First-principles data

Calculations on H-terminated Ge(100)-(2×1) (one H on each dimer atom) after adsorption of 6.3 O per nm² (1.28 nm² cell) with HSE06//r²SCAN+rVV10 (remark: a rebuilt layer, which a real surface needn't reach; r2SCAN+rVV10 missed its lab check on level shifts) yield a shift of the vacuum level from the unmodified surface, relative to the potential deep in the slab of 0.80 eV. With r²SCAN+rVV10, we obtain for a rearranged surface-fluorinated wz-ZnO(10-10) slab bearing F, with a further 2 F substituted for each of 2.2 O atoms per nm² (1.34 nm² cell) (remark: a rebuilt layer, which a real surface needn't reach) a shift of the vacuum level from the unmodified surface, relative to the potential deep in the slab of 0.06 eV. Calculations on initially bare 4H-SiC(11-20), after adsorbing 7.5 F per nm² (1.07 nm² cell) with r²SCAN+rVV10 (remark: this method missed its lab check on level shifts) yield a shift of the vacuum level from the unmodified surface, relative to the potential deep in the slab of 1.04 eV. With HSE06//r²SCAN+rVV10, we obtain for Br adsorbed on clean Si(111)-2×2 (adatom and rest-atom structure), 3.9 atoms/nm² (1.53 nm² cell) (remark: r2SCAN+rVV10 missed its lab check on level shifts) a shift of the vacuum level from the unmodified surface, relative to the potential deep in the slab of 0.51 eV. Calculations on rearranged OH-terminated amorphous SiO2 after adsorption of 4.1 HF/nm² (1.45 nm² cell) with rev-vdW-DF2//r²SCAN+rVV10 (remark: a rebuilt layer, which a real surface needn't reach; one patch of a glass that a learned potential made) yield a shift of the vacuum level from the unmodified surface, relative to the potential deep in the slab of 0.35 eV. With rev-vdW-DF2//r²SCAN+rVV10, we obtain for initially bare MgO(100) after substitution of 5.7 O per nm², each by 2 Cl (1.41 nm² cell) (remark: a rebuilt layer, which a real surface needn't reach) a shift of the vacuum level from the unmodified surface, relative to the potential deep in the slab of 2.06 eV. With r²SCAN+rVV10, we obtain for initially bare rutile SnO2(110), after replacing 0.8 O per nm² by S (1.29 nm² cell) (remark: sensitive to the slab's thickness) a shift of the vacuum level from the unmodified surface, relative to the potential deep in the slab of 0.02 eV.